DFT results

InGaZnO<sub>4</sub> quenched into the amorphous state at 3 K ps⁻¹, O atom (bonded to 3 Ga and 1 Zn at 1.93 to 2.29 Å), defect-free, quenched sample 4
functional: r²SCAN with semicore states
remark: such values missed their lab check; a learned potential made the glass; the sign means little, as η is near 1
¹⁷O quadrupolar coupling constant C_Q: -2.77 MHz

amorphous indium gallium zinc oxide with an atomic ratio of In:Ga:Zn = 1:1:2, O atom (bonded to 2 In and 2 Zn at 1.94 to 2.29 Å), defect-free, quenched sample 2
functional: r2SCAN meta-GGA
remark: such values missed their lab check; a learned potential made the glass
¹⁷O quadrupolar coupling constant C_Q: 1.95 MHz
electric-field-gradient (EFG) asymmetry η: 0.71

amorphous In2O3, O atom (bonded to 3 In; 3.52 Å from the defect) at an O vacancy (charge +2; the missing O was bonded to 3 In; nearest metals In at 2.1 Å, In at 2.1 Å, In at 2.3 Å, In at 3.5 Å and In at 3.6 Å)
functional: r2SCAN meta-GGA
remark: such values missed their lab check; a learned potential made the glass; includes a lasting rearrangement of the glass
¹⁷O quadrupolar coupling constant C_Q: 4.62 MHz
electric-field-gradient (EFG) asymmetry η: 0.25

amorphous indium gallium zinc oxide with an atomic ratio of In:Ga:Zn = 1:2:1, O atom (bonded to 3 Ga; 2.56 Å from the defect) at interstitial H (charge +1; as a hydroxyl; nearest metals Ga at 2.4 Å, Ga at 2.4 Å, Ga at 2.7 Å, Ga at 2.8 Å and Ga at 3.2 Å)
functional: LAK on r²SCAN geometries
remark: such values missed their lab check; a learned potential made the glass; includes a lasting rearrangement of the glass
¹⁷O quadrupolar coupling constant C_Q: 4.52 MHz

amorphous indium gallium zinc oxide with an atomic ratio of In:Ga:Zn = 1:1:4, O atom (bonded to 2 In and 1 Zn; 3.04 Å from the defect) at an O vacancy holding one H (charge -1; as H on metal; the missing O was bonded to 1 In and 2 Zn; nearest metals Zn at 1.9 Å, Zn at 1.9 Å, In at 2.5 Å, Zn at 3.0 Å and Ga at 3.1 Å)
functional: LAK on r²SCAN geometries
remark: such values missed their lab check; a learned potential made the glass; metals trap two of the electrons, and in HSE06 such forms are almost never as stable as charge +1; includes a lasting rearrangement of the glass
¹⁷O quadrupolar coupling constant C_Q: 5.32 MHz

amorphous Ga-Zn mixed oxide with a molar Ga-to-Zn ratio of 1:1, O atom (bonded to 1 Ga and 2 Zn; 2.49 Å from the defect) at an O vacancy holding one H (charge -1; as H on metal; the missing O was bonded to 2 Ga and 1 Zn; nearest metals Ga at 1.9 Å, Zn at 1.9 Å, Ga at 2.4 Å, Zn at 3.2 Å and Ga at 3.3 Å)
functional: r2SCAN meta-GGA
remark: such values missed their lab check; a learned potential made the glass; metals trap two of the electrons, and in HSE06 such forms are almost never as stable as charge +1
¹⁷O quadrupolar coupling constant C_Q: -4.01 MHz
electric-field-gradient (EFG) asymmetry η: 0.52

amorphous In-Ga oxide (In:Ga = 1:1), O atom (bonded to 3 Ga; 2.66 Å from the defect) at an O vacancy (charge +2; the missing O was bonded to 2 In and 1 Ga; nearest metals In at 2.2 Å, In at 2.4 Å, Ga at 2.8 Å, Ga at 3.1 Å and Ga at 3.4 Å)
functional: LAK on r²SCAN geometries
remark: such values missed their lab check; a learned potential made the glass; includes a lasting rearrangement of the glass
¹⁷O quadrupolar coupling constant C_Q: 4.16 MHz

amorphous indium gallium zinc oxide with an atomic ratio of In:Ga:Zn = 10:1:1, O atom (bonded to 4 In at 2.07 to 2.41 Å), defect-free, quenched sample 4
functional: r2SCAN meta-GGA
remark: such values missed their lab check; a learned potential made the glass
¹⁷O quadrupolar coupling constant C_Q: -1.55 MHz
electric-field-gradient (EFG) asymmetry η: 0.85

amorphous In-Ga-Zn oxide (In:Ga:Zn = 2:2:1), O atom (of a hydroxyl; neighbours In at 2.23 Å (which has 6 O), In at 2.25 Å (6 O); H at 0.986 Å; 0.99 Å from the defect) at interstitial H (charge -1; as a hydroxyl; nearest metals Ga at 2.3 Å, In at 2.6 Å, In at 2.7 Å, Ga at 2.7 Å and In at 2.9 Å)
functional: LAK on r²SCAN geometries
remark: such values missed their lab check; a learned potential made the glass; the structure isn't a minimum in HSE06; metals trap two of the electrons, and in HSE06 such forms are almost never as stable as charge +1
¹⁷O quadrupolar coupling constant C_Q: -5.32 MHz
electric-field-gradient (EFG) asymmetry η: 0.24

amorphous In-Ga mixed oxide with a molar In-to-Ga ratio of 3:1, O atom (bonded to 3 In at 2.13 to 2.24 Å), defect-free, quenched sample 2
functional: LAK on r²SCAN geometries
remark: such values missed their lab check; a learned potential made the glass
¹⁷O quadrupolar coupling constant C_Q: 3.33 MHz

amorphous In-Ga-Zn oxide (In:Ga:Zn = 2:1:1), O atom (bonded to 2 In and 1 Ga; 3.49 Å from the defect) at interstitial H (charge -1; as H on metal; nearest metals In at 1.7 Å, Zn at 2.3 Å, Ga at 3.0 Å, In at 3.4 Å and In at 3.4 Å)
functional: r2SCAN meta-GGA
remark: such values missed their lab check; a learned potential made the glass; usually not the lowest form at this charge
¹⁷O quadrupolar coupling constant C_Q: 4.86 MHz
electric-field-gradient (EFG) asymmetry η: 0.77

amorphous In-Ga-Zn oxide (In:Ga:Zn = 1:4:1), O atom (bonded to 3 Ga; 1.72 Å from the defect) at interstitial H (charge -1; as a hydroxyl; nearest metals Ga at 2.4 Å, Ga at 2.4 Å, Ga at 2.4 Å, Ga at 2.5 Å and Ga at 2.8 Å)
functional: r2SCAN meta-GGA
remark: such values missed their lab check; a learned potential made the glass; it may ionize in a larger cell; metals trap two of the electrons, and in HSE06 such forms are almost never as stable as charge +1
¹⁷O quadrupolar coupling constant C_Q: 4.28 MHz
electric-field-gradient (EFG) asymmetry η: 0.64